Computed values

Compound	Space group	Case	Functional	Remark	Result
Y8CGe3Te4	R-3m	-	PBEsol0	-	calculated highest occupied to lowest unoccupied eigenvalue gap 0.161 eV
Ti₅RuAlC₃	R3m, rhombohedral	silicon dopant on a carbon site (Si_C) (site 3 of 3), sublattice concentration 1/12	optPBE-vdW	-	electronic DOS in a window of about ±0.4 eV centered on the Fermi energy 0.496 states/eV per atom
NbAu₂(001) slab	Cmcm, orthorhombic	t_film = 9.6 Å	HSE06	-	calculated band-gap energy 0.00 eV
TaMo3Se7Te	P1	As substituting for Se (site 1 of 7), 1 in 14	r2SCAN+D3(BJ)	-	electronic DOS in a window of about ±0.4 eV centered on the Fermi energy 0.439 states/eV per atom
Pd₆AuIn₈	R3̄, rhombohedral	neutral palladium monovacancy (V_Pd), 30 atoms per supercell, pure elements as reference	WC	doubtful: it includes the strain energy of another functional's geometry	defect formation enthalpy ΔHf 1.33 eV
Na₂MgZrSe₄	P2/m, monoclinic	neutral native magnesium interstitial (Mgᵢ), 32 atoms per supercell, pure elements as reference	MACE-MPA-0+D3(BJ) (machine-learned potential)	-	defect formation enthalpy ΔHf 0.63 eV
Y₂Ir₆B	Fm3̄m, cubic	-	HSE06	-	bulk modulus 248 GPa
ZrSnGeSiO₈	P1, triclinic	-	r2SCAN	-	electron band mass 0.83 m_e
AlBAs₂	P4̄m2, tetragonal	selenium dopant on an arsenic site (Se_As) (next to 2 Al and 2 B), sublattice concentration 1/16	PBEsol	doubtful	ΔE_sub 0.46 eV
Ta₃WMo₂(110) slab	P4/mmm, tetragonal	t_film = 9.0 Å	r2SCAN+rVV10	-	work function φ 4.83 eV
Ta2AlC MAX phase	P63/mmc	Ti substituting for Ta, 1 in 16	optB86b-vdW	-	electronic DOS in a window of about ±0.4 eV centered on the Fermi energy 0.317 states/eV per atom
In₃As₂Sb(110) slab	Cmc2₁, orthorhombic	t_film = 4.3 Å	HISS	-	calculated band-gap energy 2.51 eV